First-principles data

Within r2SCAN on HSE06 geometries, Os on Mg's site in MgO (space group Fm-3m) (charge +1, spin 1/2, about D4h symmetry) is found to have a sum of Mg atomic spin populations of 0.01 electrons, a sum of O atomic spin populations of 0.23 electrons and a sum of Os atomic spin populations of 0.76 electrons. Mg on Ti's site next to a vacancy of O in tetragonal SrTiO3 (space group I4/mcm) (charge +1, spin 1/2, on the O site with 4 Sr and 2 Ti at a mean 2.49 Å, about C1 symmetry) was studied in DD-PBE0 on HSE06 geometries (remark: this charge is never the stable one; some of the distortion may be the host's own), where its sum of Mg atomic spin populations equals 0.00 electrons, its sum of O atomic spin populations equals 1.07 electrons, its sum of Sr atomic spin populations equals -0.01 electrons and its sum of Ti atomic spin populations equals -0.06 electrons. Mg on Zr's site next to Ta on Zr's site in monoclinic ZrO2 (space group P21/c) (charge 0, spin 1/2, about C1 symmetry) was studied in DFT-HSE06 (remark: this charge is never the stable one), where its sum of Mg atomic spin populations equals 0.00 electrons, its sum of O atomic spin populations equals 1.03 electrons, its sum of Ta atomic spin populations equals 0.00 electrons and its sum of Zr atomic spin populations equals -0.03 electrons.